{"formula": "adsorbate-free Pd (111) facet", "case": "surface Pd atom (bonded to 9 Pd, and to Cl of the adsorbate; level with the adsorbate-free surface's top heavy atom; one of 6 alike) beside reacted Cl2 (split into 2 × Cl (on Pd)), adsorbed at a surface density of 0.95 × 10¹⁴ per cm²", "xc": "PBEsol ΔSCF on r2SCAN+rVV10 geometries", "remark": "other products may be lower", "Pd 3d5/2 binding energy (referenced to the Fermi level, calibrated to one measured line) [eV]": 335.01, "Pd 3d5/2 binding energy shift relative to the substrate peak [eV]": -0.08}